Computed values

Rh₄Co₃FeSc₄ in P2/m, no. 10 was studied in LDA (remark: doubtful: it includes the strain energy of another functional's geometry), where its ScFeRh–ScCoRh mixing energy (Imma endmembers as reference) equals 7.957 meV/atom.